Computed values

RPBE//rev-vdW-DF2 predicts that CF$_{2}$CCHCCF adsorbed on θ-CuAl$_{2}$(101) (Al/Cu-terminated) (remark: the same calculation in rev-vdW-DF2 missed its lab check) has an E$_{ads}$ (negative if bound) of -2.51 eV and a formation energy w.r.t. HF(g) + CH$_{4}$(g) + H$_{2}$(g) of 10.73 eV. DFT-HSE06 predicts that Bi on Si's site next to Se on Si's site in diamond cubic Si (space group Fd-3m) (charge 0, spin 1/2, about C3v symmetry, nucleus: Bi with 3 Si at 2.62 to 2.63 Å and 1 Se at 3.16 Å, part of the defect, 3.86 Å from the atom with the most spin) (remark: probably depends on the cell's size; rough, as it's sensitive to the k-mesh; the isotropic part lacks core polarization) has a ²⁰⁹Bi hyperfine tensor eigenvalue smallest in magnitude of 233 MHz, an intermediate-magnitude principal value of the ²⁰⁹Bi hyperfine tensor of 233 MHz and a largest-magnitude principal value of the ²⁰⁹Bi hyperfine tensor of 238 MHz. r²SCAN+rVV10 predicts that a loss peak (mostly the O-H stretch of hydrogen-bonded OH bonded to two Hf) in the infrared difference spectrum (after less before, reacting groups only, field normal to the surface, 20 cm-1 line width) of the step O-H* + SiCl4 → O-SiCl3* + HCl on hydroxylated m-HfO$_{2}$(-111) with 2.3 terminal and 2.3 bridging OH groups per nm² (A$_{cell}$ = 1.3 nm²) (remark: not checked against measurements; the product may have lower forms) has a magnitude of the negative IR difference peak per cell, as the intensity of one line of equal height of 75 km/mol. ωB97X-D3(BJ) gives the gas-phase protonolysis TS for MoO(OH)Cl$_{3}$ + H$_{2}$O → MoO(OH)$_{2}$Cl$_{2}$ + HCl (singlet pathway) a magnitude of ν$_{imag}$ of 612 cm-1 and a Hirshfeld fragment charge (first reactant) of 0.01 e. DFT-r2SCAN gives vacancy-assisted Ta migration in OsAl (space group Pm-3m, #221) (begun from Ta on an Os site and an Os vacancy, lowest pair configuration with Ta relocated to an Al site) a q$_{Bader}$(Ta) at the transition state of 1.23 e, a magnetic moment of Ta at the transition state of 0 μ_B, a defect relaxation volume in the saddle-point configuration of 11.4 Å³, a minimum Ta-Os distance at the transition state of 2.47 angstrom and a minimum Ta-Al distance at the transition state of 2.81 angstrom. transition-state theory on HSE06-D3(BJ)//r²SCAN+rVV10 with a ωB97M-V cluster correction predicts that the etch step (*Ge)2(*GeF)GeF + H2O(g) → (*Ge)2(*GeF)Ge(OH) + HF(g) (H2O replacing F) on Ge(100)-(2×1):F with one F per dimer atom (1.28 nm² slab model) (remark: r2SCAN+rVV10 missed its lab check on barriers; the products lie above the transition state) has a log10 reaction rate (s⁻¹ per free site, from gas, 1 Torr, 250 °C) of 0.3, a log10 reaction rate (s⁻¹ per free site, from gas, 1 Torr, 600 °C) of 1.0, a log10 k (k in s⁻¹, reaction from the adsorbed state, 25 °C) of -0.9, a log10 k (k in s⁻¹, reaction from the adsorbed state, 250 °C) of 4.6 and a log10 k (k in s⁻¹, reaction from the adsorbed state, 600 °C) of 7.4. DFT-r2SCAN gives B3-type ZnO with cation-site occupancies of 25% Na and 25% Al (zero stress, one Zn$_{24}$Na$_{12}$Al$_{12}$O$_{48}$ special quasirandom structure (SQS)) (remark: not checked against measurements) a unit-cell parameter a of 4.587 angstrom. DFT-r2SCAN predicts that migration of the La$_{\mathrm{Sc}}$–V$_{\mathrm{Sc}}$ pair in cubic scandium oxide (path: the lowest for long-range travel, charge -3) (remark: not checked against measurements) has a migration energy barrier of 2.74 eV. DFT-r2SCAN gives an In atom (bonded to 5 O; 3.86 Å from the defect) at an O vacancy (charge 0; the missing O was bonded to 2 In and 2 Ga; nearest metals Ga at 1.5 Å, Ga at 1.7 Å, In at 2.5 Å, In at 2.7 Å and In at 3.6 Å) in amorphous In-Ga-O with In:Ga = 3:1 (remark: such values missed their lab check, which had only other elements; a learned potential made the glass) a C_Q(¹¹⁵In) of 234 MHz and an EFG asymmetry parameter η of 0.51. r²SCAN molecular dynamics predicts that one impact of a neutral 5 eV O atom on non-crystalline SiO$_{2}$ with F, in reconstructed form (normal impact, in-plane distance from the aim point 0.56 Å for F (depth 1.4 Å) and 0.92 Å for Si (depth 2.3 Å), sample at 0 K, depths referenced to the topmost host atom, negative outward) (remark: the total energy wasn't well conserved; one trajectory, not a mean; a learned potential made the glass) has a projectile kinetic energy at 1.2 fs of 5.02 eV, a projectile kinetic energy at 9.3 fs of 4.92 eV, a projectile kinetic energy at 17.8 fs of 3.31 eV, a projectile kinetic energy at 32.7 fs of 1.34 eV, a projectile kinetic energy at 47.7 fs of 1.01 eV and a projectile kinetic energy at 64 fs of 1.54 eV. DFT (LDA) gives non-centrosymmetric orthorhombic Pca21 Hf$_{0.5}$Zr$_{0.5}$O$_{2}$ with Se on 6.25% of the anion positions (zero stress, one Hf$_{16}$Zr$_{16}$O$_{60}$Se$_{4}$ special quasirandom structure (SQS)) an average low-frequency dielectric constant at constant strain of 26.6, a low-frequency dielectric constant along [100], the long axis, at constant strain of 23.1, a static relative permittivity ε$_{r}$ along the b axis at constant strain of 26.2 and a static relative permittivity ε$_{r}$ along the polar c-axis at constant strain of 30.5. PBEsol ΔSCF on r²SCAN+rVV10 geometries predicts that a C atom (bonded to N and 3 C; C-N 1.50 Å, C-C 1.53 Å) of intact adsorbed W(NtBu)2(NMe2)2 on bare (0001) β-Si$_{3}$N$_{4}$ (surface coverage 0.67 nm⁻²) (remark: not checked against measurements; the surface is metastable, as it has a lower form; partly dissociated, with a bond stretched by over 18%) has a core-level C 1s binding-energy shift (relative to C bonded to N and 3 C in gaseous W(NtBu)2(NMe2)2) of 0.43 eV. ωB97M-V//r²SCAN+rVV10 predicts that SiH$_{3}$(NiPr$_{2}$) on the bare Cu$_{2}$O(111) surface (molecularly adsorbed at 0.81 per nm²) (remark: not checked against measurements; at best metastable, as a reacted form is lower in r2SCAN+rVV10) has an adsorption energy E$_{ads}$ (negative = exothermic) of -1.36 eV. HSE06-D3(BJ)//r²SCAN+rVV10 predicts that the reaction La* + 3 Cl* + 3 H(Me2amd)(g) → La vacancy + La(Me2amd)3(g) + 3 HCl(g) (Me2amd = N,N'-dimethylacetamidinate) at a top La atom (originally bonded to 8 Cl) on LaCl$_{3}$(10-10) (A = 1.96 nm² per surface cell) (remark: r2SCAN+rVV10 missed its lab check on which materials etch) has an energy change of the overall reaction per etched atom of 6.67 eV. r²SCAN+rVV10 predicts that one Y atom on free-standing monolayer 1H-MoTe2 with O in place of one Te of the upper face (remark: this method missed its lab check; at its deepest site the atom has taken the place of one Mo, which it pushed off) has an E$_{ads}$ at the most favorable site, referenced to the isolated atom, positive for binding of 4.61 eV, an energy at the most stable site relative to bulk Y of -0.27 eV and an energy change from an adatom on the pristine sheet to the most stable site of -2.59 eV. DFT (LDA) predicts that HfO$_{2}$:Sc,H (antipolar Pbca, Sc = 3.12% of cations, H = 1.56% of anions) (zero stress, one Hf$_{31}$ScO$_{63}$H special quasirandom structure (SQS)) (remark: not checked against measurements) has a ΔE relative to the polar Pca2_1 phase of -17.1 meV per formula unit.